Computed values

NaGaGe [P63/mmc] was studied in PBEsol, where its cell volume per atom equals 23 A^3/atom.
Mo₃Cu₂Al [P4/mmm, tetragonal] was studied in PET-OMat-S (machine-learned potential), where its Voigt–Reuss–Hill shear modulus equals 45.78 GPa, its Young's modulus (Voigt–Reuss–Hill average) equals 127.2 GPa, its elastic stiffness coefficient c11 equals 314.1 GPa, its elastic stiffness coefficient c12 equals 122.8 GPa, its elastic stiffness coefficient c13 equals 146.1 GPa and its elastic stiffness coefficient c33 equals 264.2 GPa.
W2Nb [Cmcm] (-2.4% biaxial strain in the (100) plane) was studied in PBEsol, where its lowest zone-center optical phonon frequency (negative if imaginary) equals 125.0 cm-1.
Within PET-OMAD-S (machine-learned potential), Cd₂Si₂P₃As [C2, monoclinic] is found to have a compression modulus of 77 GPa.
Within HISS, Ti3S2Se2Te2 [P3m1] is found to have a calculated band gap Eg of 0.0 eV.
Within HSE06, AlSiP [R3m, rhombohedral] ((112̄0) plane strained biaxially by +0.75%) is found to have a calculated band gap Eg of 1.7 eV.
InPt₂Te₃ [P3̄m1, trigonal] was studied in r²SCAN, where its D(E) averaged from about 0.2 eV below to about 0.2 eV above EF equals 0.410 states/eV per atom, its polarization-averaged intraband plasma energy equals 5.915 eV, its in-plane Drude plasma frequency equals 6.124 eV, its intraband plasma energy for polarisation parallel to the c axis equals 5.473 eV, its direction-averaged ρλ equals 13.20 10⁻¹⁶ Ω m² and its product of resistivity and electron mean free path in the ab plane equals 12.21 10⁻¹⁶ Ω m².
Within PBEsol+U, CdZn₃W₄O₁₆ [P2, monoclinic] is found to have a calculated band gap Eg of 3.0 eV.
Within r²SCAN, Mg₂CdZnO₄ [R3̄m, rhombohedral] (at a pressure of 15 GPa) is found to have an orientation-averaged phonon thermal conductivity at 300 K of 14.71 W m-1 K-1, a 300 K lattice thermal conductivity (LTC) transverse to the c axis of 16.87 W m-1 K-1, a κL along the c axis at 300 K of 10.37 W m-1 K-1 and a direction-averaged lattice contribution to the thermal conductivity at 300 K with every element isotopically pure of 15.39 W m-1 K-1.
Lu₂PtO₂ [I4/mmm, tetragonal] was studied in MS2 (remark: doubtful), where its D(E) averaged from about 0.2 eV below to about 0.2 eV above EF equals 0.035 states/eV per atom.
Within r²SCAN, Ba₃SrZnAu [Pmm2, orthorhombic] is found to have a formation enthalpy of -0.3 eV atom⁻¹.
Within PBEsol, VW₂B₂ [P4/mbm, tetragonal] is found to have a formation enthalpy of -0.6 eV atom⁻¹.